First-principles data

formula, symmetry, method, frequency of the lowest Γ-point optical mode [cm⁻¹]
WCrYO6, "P312, #149", r²SCAN, 123